formula	space group	system	theory	remark	result
silicon	-	indium–vacancy pair, charge 0, spin 1/2, about C2h symmetry, nucleus: In with 6 Si at 2.85 to 2.87 Å, part of the defect, 2.85 Å from the atom with the most spin	PBEsol on HSE06 geometries	sensitive to the k-mesh	net spin on the atom (in its Voronoi cell) 0.011 electrons
4H-SiC	P63mc	P on Si's site next to a vacancy of C, 4H polytype, charge +2, spin 1/2, on the quasi-cubic site of C and the quasi-cubic site of Si, about C3v symmetry, nucleus: P with 3 C at 1.81 Å, part of the defect and with the most spin	DD-PBE0 on HSE06 geometries	-	net spin on the atom (in its Voronoi cell) 0.343 electrons
β-silicon nitride	-	zinc dopant on a silicon site, charge -1, spin 1/2, about Cs symmetry, nucleus: Si with 4 N at 1.72 to 1.74 Å, 1.74 Å from the atom with the most spin, mean of 2 alike	PBEsol on HSE06 geometries	-	net spin on the atom (in its Voronoi cell) 0.006 electrons
ferroelectric orthorhombic hafnium dioxide	-	carbon dopant on an oxygen site, charge +3, spin 1/2, on the O site with 4 Hf at a mean 2.18 Å, about C1 symmetry, nucleus: Hf with 7 O at 2.03 to 2.28 Å, 4.77 Å from the atom with the most spin	HSE06	the electron may be partly the host's own	net spin on the atom (in its Voronoi cell) 0.004 electrons; net d spin on the atom (in its PAW sphere) 0.004 electrons
α-quartz SiO2	P3221	C on Si's site next to Sn on Si's site, charge +1, spin 1/2, about C1 symmetry, nucleus: Sn with 4 O at 1.88 to 1.99 Å, part of the defect, 3.41 Å from the atom with the most spin	r2SCAN on HSE06 geometries	-	net spin on the atom (in its Voronoi cell) 0.000 electrons